First-principles data

## rhombohedral CdNiO₂ (space group R3̄m)
r2SCAN+U results
net magnetic moment μ: 0.00 μB per atom

## trigonal Fe₂Pd₃CuZn₂Al₄ (space group P3̄m1)
r2SCAN meta-GGA results
net magnetic moment μ: 0.00 μB per atom

## tetragonal ScTiCo₂Be₁₈Si₄ (space group I4/mcm)
GGA-PBEsol results
net magnetic moment μ: 0.00 μB per atom

## cubic Tl₃CuTeSe (space group I2₁3)
HSE06+D3 results
net magnetic moment μ: 0.00 μB per atom

## Ir3WO8 (space group Immm)
r2SCAN meta-GGA results
remark: the magnetic order is undecided
net magnetic moment μ: 0.10 μB per atom

## monoclinic Ti₂CrSn₄ (space group C2/c)
r2SCAN meta-GGA results
net magnetic moment μ: 0.00 μB per atom

## tetragonal MnNiAs (space group P4/nmm)
r2SCAN meta-GGA results
net magnetic moment μ: 0.00 μB per atom

## monoclinic AgTcO(AsO₄) (space group C2/c)
r2SCAN meta-GGA results
net magnetic moment μ: 0.00 μB per atom

## tetragonal Co₂Al₂S₅ (space group I4̄)
r2SCAN+rVV10 results
net magnetic moment μ: 0.00 μB per atom

## tetragonal CrAs (space group P4/nmm)
r2SCAN+rVV10 results
remark: the magnetic order is undecided
net magnetic moment μ: 0.00 μB per atom
experiment: CrAs (zincblende, F-43m): saturation moment per atom = 1.5 μB (film, 300 K, epitaxial on GaAs(001), field in plane, SQUID magnetometry)

## orthorhombic AuCAs (space group Cmcm)
r2SCAN+rVV10 results
net magnetic moment μ: 0.00 μB per atom

## rhombohedral TaNb₂O₅ (space group R3̄)
r2SCAN meta-GGA results
net magnetic moment μ: 0.00 μB per atom

## tetragonal Ba₂ZrMoO₆ (space group P4/mmm)
HSE06 hybrid DFT results
net magnetic moment μ: 0.00 μB per atom

## monoclinic Ca₃LaGaSb₄ (space group C2/m)
r2SCAN meta-GGA results
net magnetic moment μ: 0.00 μB per atom

## monoclinic Ni₂Mo₃Cl₁₄ (space group C2/m)
r2SCAN+U+rVV10 results
net magnetic moment μ: 0.00 μB per atom

## orthorhombic K₃AsSe₂S₂ (space group Pnma)
HSE06 hybrid DFT results
net magnetic moment μ: 0.00 μB per atom

## orthorhombic CoMnFeCrN₄ (space group Pmma)
r2SCAN meta-GGA results
net magnetic moment μ: 0.79 μB per atom

## monoclinic Ni₂SnRuO₆ (space group P2₁/m)
r2SCAN+U+rVV10 results
remark: the magnetic order is undecided
net magnetic moment μ: 0.00 μB per atom

## Ti3Nb2Sb (space group Ama2)
r2SCAN meta-GGA results
remark: the magnetic order is undecided
net magnetic moment μ: 0.26 μB per atom

## orthorhombic ZrNbMoN₅ (space group Cmc2₁)
r2SCAN meta-GGA results
net magnetic moment μ: 0.00 μB per atom

## trigonal Mg₃O₂ (space group P3̄m1)
r2SCAN meta-GGA results
net magnetic moment μ: 0.00 μB per atom

## rhombohedral Bi₃ScO₆ (space group R3̄)
r2SCAN meta-GGA results
net magnetic moment μ: 0.00 μB per atom

## BeSc2SiO6 (space group P21/c)
r2SCAN meta-GGA results
net magnetic moment μ: 0.00 μB per atom

## hexagonal FeRu₂Pd (space group P6̄m2)
r2SCAN meta-GGA results
net magnetic moment μ: 0.00 μB per atom

## trigonal ScSn₂Bi₃ (space group P3m1)
r2SCAN+rVV10 results
net magnetic moment μ: 0.00 μB per atom

## triclinic Cu₃Re₂O₁₀ (space group P1̄)
r2SCAN+U+rVV10 results
net magnetic moment μ: 0.07 μB per atom

## monoclinic Bi₂MnSnS₆ (space group Pc)
r2SCAN+rVV10 results
net magnetic moment μ: 0.00 μB per atom

## monoclinic Ba₂AgC (space group C2/m)
r2SCAN meta-GGA results
net magnetic moment μ: 0.00 μB per atom

## monoclinic Cu₂ZrO₃ (space group Cm)
r2SCAN meta-GGA results
net magnetic moment μ: 0.00 μB per atom

## MnAl2Sn (space group Pmmn)
r2SCAN meta-GGA results
net magnetic moment μ: 0.00 μB per atom

## tetragonal ScRh₂As₂ (space group I4/mmm)
r2SCAN meta-GGA results
net magnetic moment μ: 0.00 μB per atom

## tetragonal Hf₂Cr (space group P4/nmm)
r2SCAN+rVV10 results
net magnetic moment μ: 0.00 μB per atom